First-principles data

trigonal TaSi<sub>5</sub>C<sub>4</sub>Ge<sub>2</sub> [P3m1]; vdW-DF-cx; average DOS within approximately ±0.4 eV of the Fermi level: 0.283 states/eV per atom
layered lithium niobite; DFT-r2SCAN; mean κ<sub>lat</sub> (T = 300 K): 23.18 W/m-K; κ<sub>ph</sub>(300 K) perpendicular to the c axis: 31.57 W/m-K; phonon thermal conductivity along the c-axis at 300 K: 6.414 W/m-K; lattice thermal conductivity (κ<sub>xx</sub> + κ<sub>yy</sub> + κ<sub>zz</sub>)/3 at 300 K with one isotope per element: 23.60 W/m-K